Compound & Symmetry & System & Method & Remark & Result \\
\hline
KBrF & I4/mmm & - & r2SCAN & - & atomic volume 24 A^3/atom \\
In3As2Sb & Pmn21 & - & revTPSS & doubtful: it includes the strain energy of another functional's geometry & E$_{form}$ -0.1 eV atom⁻¹ \\
KAlSeTe & I2$_{1}$2$_{1}$2$_{1}$ & +3.6% uniaxial strain along [010] & PBEsol+D3(BJ) & - & computed band-gap energy 2.1 eV \\
D022 VPt$_{3}$ & I4/mmm & +1.5% uniaxial strain along [110] & MEAM (force field) & without LO-TO splitting & highest optical phonon frequency at Γ 349 cm⁻¹ \\
Ag-Al compound Ag$_{5}$Al & P4/mmm & - & r2SCAN & - & frequency of the lowest Γ-point optical mode (negative values denote imaginary frequencies) 55.15 cm⁻¹ \\
PdPtNi$_{2}$GeSi & P4mm & -1.6% uniaxial strain along [110] & r2SCAN & - & mean density of states in a window of roughly ±0.2 eV centred on E$_{F}$ 0.171 states/eV per atom; ΔE vs. the undeformed cell 2.613 meV atom⁻¹; uniaxial stress σ (positive in tension) -4.033 GPa \\
CdGaSbS & R3m & - & r2SCAN & - & hole conductivity effective mass (directional harmonic mean) 0.125 m0 \\
Cd4MgS5 & R3m & - & HSE06 & - & computed band-gap energy 2.4 eV \\
potassium cadmium arsenide K$_{4}$CdAs$_{2}$ & R-3m & on the lattice of K4CdP2 & M06-2X & - & computed smallest valence-to-conduction band gap at the same k-point 3.031 eV \\
PoGa$_{2}$S$_{4}$ & I4/m & - & PBEsol & - & computed smallest valence-to-conduction band gap at the same k-point 1.900 eV \\
Mg4STe3 & R3m & - & PET-OMAD-S (machine-learned potential) & - & E$_{form}$ -0.9 eV atom⁻¹ \\
Pt5IrGe2Si & Amm2 & - & LDA & - & atomic volume 15 A^3/atom \\